formula, case, theory, remark, result
R3m-structured InGaZnO4 with 7.7×10²⁰ Si atoms per cubic centimeter in place of 6.25% of its In atoms, "crystal with Ga and Zn in separate layers, periodic array of neutral dopants, at the undoped r2SCAN lattice, no spin-orbit coupling", DFT-r2SCAN, the same calculation in HSE06 missed its lab check, "Burstein–Moss shift ΔEBM (undoped host, rigid bands, same electron concentration) 1.005 eV; m*_opt (undoped host, rigid bands, same electron concentration) 0.391 m₀; unscreened Drude plasma frequency of the pure host with equivalent rigid-band electron doping 1.64 eV"
InAs (F-43m) with C on 1.56% of the As sites (2.8×10²⁰ cm⁻³), "periodic array of neutral dopants, at the undoped r2SCAN+rVV10 lattice, no spin-orbit coupling", LAK on r2SCAN geometries, the same calculation in HSE06 missed its lab check, Burstein–Moss shift of the undoped host at the same hole concentration in the rigid-band approximation 0.239 eV; Drude effective mass for an equal density of holes in the rigid bands of the undoped host 0.482 m₀; unscreened plasma energy Ep for an equal density of holes in the frozen band structure of the undoped crystal 0.891 eV
bulk GaAs (F-43m) in which 3.12% of the arsenic sites are occupied by carbon (impurity density 6.9×10²⁰ cm⁻³), "periodic array of neutral dopants, at the undoped r2SCAN lattice, no spin-orbit coupling", LAK on r2SCAN geometries, the same calculation in HSE06 missed its lab check, Burstein–Moss shift of the undoped host at the same hole concentration in the rigid-band approximation 0.415 eV; Drude effective mass for an equal density of holes in the rigid bands of the undoped host 0.426 m₀; unscreened plasma energy Ep for an equal density of holes in the frozen band structure of the undoped crystal 1.49 eV
GaN (P63mc) with Si on 2.08% of the Ga sites (9.2×10²⁰ cm⁻³), "periodic array of neutral dopants, at the undoped r2SCAN lattice, no spin-orbit coupling", LAK on r2SCAN geometries, the same calculation in HSE06 missed its lab check, "Burstein–Moss shift ΔEBM (undoped host, rigid bands, same electron concentration) 1.290 eV; m*_opt (undoped host, rigid bands, same electron concentration) 0.420 m₀; unscreened Drude plasma frequency of the pure host with equivalent rigid-band electron doping 1.73 eV"
R3m-structured InGaZnO4 with 4.9×10²⁰ Sn atoms per cubic centimeter in place of 4% of its In atoms, "crystal with Ga and Zn in separate layers, periodic array of neutral dopants, at the undoped r2SCAN lattice, no spin-orbit coupling", DFT-r2SCAN, the same calculation in HSE06 missed its lab check, "Burstein–Moss shift ΔEBM (undoped host, rigid bands, same electron concentration) 0.794 eV; m*_opt (undoped host, rigid bands, same electron concentration) 0.354 m₀; unscreened Drude plasma frequency of the pure host with equivalent rigid-band electron doping 1.38 eV"
diamond-structure Ge (Fd-3m) in which Ga replaces 0.463% of the atoms (N_Ga = 2.0×10²⁰ cm⁻³), "periodic array of neutral dopants, at the undoped r2SCAN lattice, no spin-orbit coupling, conduction band edge taken at L", TASK on r2SCAN geometries, the same calculation in HSE06 missed its lab check, doping-induced increase in optical bandgap 0.317 eV; m*_opt (holes) 0.239 m₀; Drude plasma frequency 1.08 eV
"ZnO:F (P63mc, [F] = 1.2×10²¹ cm⁻³, 2.78% of O sites)", "periodic array of neutral dopants, at the undoped r2SCAN lattice, no spin-orbit coupling", DFT-r2SCAN, the same calculation in HSE06 missed its lab check, "Burstein–Moss shift ΔEBM (undoped host, rigid bands, same electron concentration) 1.353 eV; m*_opt (undoped host, rigid bands, same electron concentration) 0.470 m₀; unscreened Drude plasma frequency of the pure host with equivalent rigid-band electron doping 1.86 eV"
"GaN:Si (P63mc, [Si] = 1.2×10²¹ cm⁻³, 2.78% of Ga sites)", "periodic array of neutral dopants, at the undoped r2SCAN lattice, no spin-orbit coupling", TASK on r2SCAN geometries, the same calculation in HSE06 missed its lab check, "Burstein–Moss shift ΔEBM (undoped host, rigid bands, same electron concentration) 1.516 eV; m*_opt (undoped host, rigid bands, same electron concentration) 0.445 m₀; unscreened Drude plasma frequency of the pure host with equivalent rigid-band electron doping 1.95 eV"
β-Ga2O3:Hf (C2/m) with [Hf] = 3.2×10²¹ cm⁻³ (8.33% of the Ga sites), "periodic array of neutral dopants, site beside 6 O, at the undoped r2SCAN lattice, no spin-orbit coupling", LAK on r2SCAN geometries, the same calculation in HSE06 missed its lab check, "Burstein–Moss shift ΔEBM (undoped host, rigid bands, same electron concentration) 1.893 eV; m*_opt (undoped host, rigid bands, same electron concentration) 0.587 m₀; unscreened Drude plasma frequency of the pure host with equivalent rigid-band electron doping 2.73 eV"
"W-substituted InGaZnO4 (R3m, 11.1% of the Ga sublattice, 1.4×10²¹ cm⁻³)", "crystal with Ga and Zn in separate layers, periodic array of neutral dopants, at the undoped r2SCAN lattice, site symmetry m, no spin-orbit coupling", LAK on r2SCAN geometries, "the same calculation in HSE06 missed its lab check; another form is close in energy, and other methods may prefer it", "Burstein–Moss shift ΔEBM (undoped host, rigid bands, same electron concentration) 1.323 eV; m*_opt (undoped host, rigid bands, same electron concentration) 0.466 m₀; unscreened Drude plasma frequency of the pure host with equivalent rigid-band electron doping 2.01 eV"
bulk InP (F-43m) in which Si substitutes for 6.25% of the P (N_Si = 1.2×10²¹ cm⁻³), "periodic array of neutral dopants, at the undoped r2SCAN+rVV10 lattice, no spin-orbit coupling", HSE06 on r2SCAN geometries, this method missed its lab check, Burstein–Moss shift of the undoped host at the same hole concentration in the rigid-band approximation 0.536 eV; Drude effective mass for an equal density of holes in the rigid bands of the undoped host 0.522 m₀; unscreened plasma energy Ep for an equal density of holes in the frozen band structure of the undoped crystal 1.80 eV
SnO2 (space group P42/mnm) with 1.56% of the O atoms replaced by H (8.6×10²⁰ cm⁻³), "periodic array of neutral dopants, at the undoped r2SCAN lattice, no spin-orbit coupling", LAK on r2SCAN geometries, the same calculation in HSE06 missed its lab check, "Burstein–Moss shift ΔEBM (undoped host, rigid bands, same electron concentration) 1.238 eV; m*_opt (undoped host, rigid bands, same electron concentration) 0.381 m₀; unscreened Drude plasma frequency of the pure host with equivalent rigid-band electron doping 1.77 eV"
"Si-substituted InGaZnO4 (R3m, 25% of the In sublattice, 3.1×10²¹ cm⁻³)", "crystal with Ga and Zn in separate layers, periodic array of neutral dopants, at the undoped r2SCAN lattice, no spin-orbit coupling", DFT-r2SCAN, the same calculation in HSE06 missed its lab check, "Burstein–Moss shift ΔEBM (undoped host, rigid bands, same electron concentration) 1.984 eV; m*_opt (undoped host, rigid bands, same electron concentration) 0.659 m₀; unscreened Drude plasma frequency of the pure host with equivalent rigid-band electron doping 2.53 eV"
Ge (Fd-3m) substitutionally doped with 1.4×10²¹ cm⁻³ B (3.12 at.%), "periodic array of neutral dopants, at the undoped r2SCAN lattice, no spin-orbit coupling, conduction band edge taken at L", HSE06 on r2SCAN geometries, this method missed its lab check, doping-induced increase in optical bandgap 0.787 eV; m*_opt (holes) 0.321 m₀; Drude plasma frequency 2.42 eV
GaAs (F-43m) with Cd on 3.7% of the Ga sites (8.1×10²⁰ cm⁻³), "periodic array of neutral dopants, at the undoped r2SCAN lattice, no spin-orbit coupling", DFT-r2SCAN, the same calculation in HSE06 missed its lab check, Burstein–Moss shift of the undoped host at the same hole concentration in the rigid-band approximation 0.471 eV; Drude effective mass for an equal density of holes in the rigid bands of the undoped host 0.413 m₀; unscreened plasma energy Ep for an equal density of holes in the frozen band structure of the undoped crystal 1.65 eV
Ge (Fd-3m) with B on 1.56% of the Ge sites (6.8×10²⁰ cm⁻³), "periodic array of neutral dopants, at the undoped r2SCAN lattice, no spin-orbit coupling, conduction band edge taken at L", LAK on r2SCAN geometries, the same calculation in HSE06 missed its lab check, Burstein–Moss shift of the undoped host at the same hole concentration in the rigid-band approximation 0.589 eV; Drude effective mass for an equal density of holes in the rigid bands of the undoped host 0.296 m₀; unscreened plasma energy Ep for an equal density of holes in the frozen band structure of the undoped crystal 1.78 eV
Ge (Fd-3m) with Tl on 0.781% of the Ge sites (3.4×10²⁰ cm⁻³), "periodic array of neutral dopants, at the undoped r2SCAN lattice, no spin-orbit coupling, conduction band edge taken at L", LAK on r2SCAN geometries, the same calculation in HSE06 missed its lab check, doping-induced increase in optical bandgap 0.299 eV; m*_opt (holes) 0.295 m₀; Drude plasma frequency 1.26 eV
InAs (F-43m) with Te on 3.7% of the As sites (6.6×10²⁰ cm⁻³), "periodic array of neutral dopants, at the undoped r2SCAN+rVV10 lattice, no spin-orbit coupling", HSE06 on r2SCAN geometries, this method missed its lab check, "Burstein–Moss shift ΔEBM (undoped host, rigid bands, same electron concentration) 1.514 eV; m*_opt (undoped host, rigid bands, same electron concentration) 0.233 m₀; unscreened Drude plasma frequency of the pure host with equivalent rigid-band electron doping 1.97 eV"
bulk GaAs (F-43m) in which 3.7% of the gallium sites are occupied by tin (impurity density 8.1×10²⁰ cm⁻³), "periodic array of neutral dopants, at the undoped r2SCAN lattice, no spin-orbit coupling", TASK on r2SCAN geometries, the same calculation in HSE06 missed its lab check; the sampled k-points may miss some valleys, "shift of the absorption edge to higher energy in the dopant-free host with the same number of extra electrons in jellium 0.741 eV; optical effective mass of the undoped host with the same number of electrons added in a jellium background 0.213 m₀; unscreened ħω_p (undoped host, same electron count, jellium background) 2.29 eV"
bulk InP (F-43m) in which 1.56% of the indium sites are occupied by magnesium (impurity density 3.1×10²⁰ cm⁻³), "periodic array of neutral dopants, at the undoped r2SCAN+rVV10 lattice, no spin-orbit coupling", LAK on r2SCAN geometries, the same calculation in HSE06 missed its lab check, Burstein–Moss shift of the undoped host at the same hole concentration in the rigid-band approximation 0.209 eV; Drude effective mass for an equal density of holes in the rigid bands of the undoped host 0.537 m₀; unscreened plasma energy Ep for an equal density of holes in the frozen band structure of the undoped crystal 0.887 eV
Ge (Fd-3m) substitutionally doped with 1.4×10²¹ cm⁻³ Te (3.12 at.%), "periodic array of neutral dopants, at the undoped r2SCAN lattice, no spin-orbit coupling, conduction band edge taken at L", DFT-r2SCAN, the same calculation in HSE06 missed its lab check, "Burstein–Moss shift ΔEBM (undoped host, rigid bands, same electron concentration) 0.803 eV; m*_opt (undoped host, rigid bands, same electron concentration) 0.248 m₀; unscreened Drude plasma frequency of the pure host with equivalent rigid-band electron doping 3.90 eV"
diamond-structure Ge (Fd-3m) in which Al replaces 1.56% of the atoms (N_Al = 6.8×10²⁰ cm⁻³), "periodic array of neutral dopants, at the undoped r2SCAN lattice, no spin-orbit coupling, conduction band edge taken at L", TASK on r2SCAN geometries, the same calculation in HSE06 missed its lab check, doping-induced increase in optical bandgap 0.652 eV; m*_opt (holes) 0.271 m₀; Drude plasma frequency 1.87 eV
tantalum-doped In2O3 (Ia-3) containing 9.5×10²⁰ cm⁻³ of substitutional Ta_In (3.12% of that sublattice), "periodic array of neutral dopants, site beside 6 O, at the undoped r2SCAN lattice, site symmetry 2, no spin-orbit coupling", TASK on r2SCAN geometries, "the same calculation in HSE06 missed its lab check; another form is close in energy, and other methods may prefer it", "Burstein–Moss shift ΔEBM (undoped host, rigid bands, same electron concentration) 1.623 eV; m*_opt (undoped host, rigid bands, same electron concentration) 0.461 m₀; unscreened Drude plasma frequency of the pure host with equivalent rigid-band electron doping 2.39 eV"
"β-Ga2O3:Sn (C2/m, [Sn] = 9.5×10²⁰ cm⁻³, on 2.5% of Ga sites)", "periodic array of neutral dopants, site beside 6 O, at the undoped r2SCAN lattice, no spin-orbit coupling", DFT-r2SCAN, the same calculation in HSE06 missed its lab check, "Burstein–Moss shift ΔEBM (undoped host, rigid bands, same electron concentration) 1.048 eV; m*_opt (undoped host, rigid bands, same electron concentration) 0.426 m₀; unscreened Drude plasma frequency of the pure host with equivalent rigid-band electron doping 1.76 eV"